DFT results

Calculations on B2H6 on Si0.5Ge0.5(100) whose Si–Ge dimers carry OH on Si and H on Ge, alternating sides along the row (coverage 0.82 per nm², intact) with RPBE-D3//r2SCAN+rVV10 (remark: not checked against measurements; one random arrangement of the alloy) yield an adsorption energy (negative if bound) of -0.26 eV. Calculations on Ga(iPr)3 adsorbed on hydroxylated α-Al2O3(0001), with 15.3 bridging OH per nm² (coverage 0.73 per nm², intact) with RPBE-D3//r2SCAN+rVV10 (remark: not checked against measurements) yield an adsorption energy (negative if bound) of -1.03 eV. With r2SCAN+rVV10, we obtain for HfCp2Cl2 adsorbed on Si(100)-(2×1), with one H on each dimer atom (coverage 0.85 per nm², intact) (remark: not checked against measurements) an adsorption energy (negative if bound) of -0.56 eV. Calculations on CoCp2 adsorbed on hydroxylated monoclinic ZrO2(-111), with 4.5 bridging OH per nm² (coverage 0.75 per nm², intact) with ωB97M-V//r2SCAN+rVV10 (remark: not checked against measurements) yield an adsorption energy (negative if bound) of -0.98 eV. Calculations on 4-methylamino-3-penten-2-one adsorbed on bare Cu(111) (coverage 1.14 per nm², intact) with r2SCAN+rVV10 (remark: this method missed its lab check) yield an adsorption energy (negative if bound) of -1.19 eV. With rev-vdW-DF2, we obtain for adsorbed H2O on β-phase Mo2N(001) with a mixed Mo–N termination (remark: this method missed its lab check) an adsorption energy (negative if bound) of -0.82 eV. With optB88-vdW//rev-vdW-DF2, we obtain for the SiH3CH3 adsorbate on Mo(110) (remark: the same calculation in rev-vdW-DF2 missed its lab check; some starts fell apart, so it may be short-lived) an adsorption energy (negative if bound) of -1.88 eV and a formation energy (against CH4(g), SiH4(g) and H2(g)) of -1.64 eV. Calculations on CoCp2 adsorbed on α-quartz SiO2(0001) with 9.7 geminal silanols per nm² (coverage 0.70 per nm², intact) with rev-vdW-DF2//r2SCAN+rVV10 (remark: the same calculation in r2SCAN+rVV10 missed its lab check) yield an adsorption energy (negative if bound) of -0.39 eV.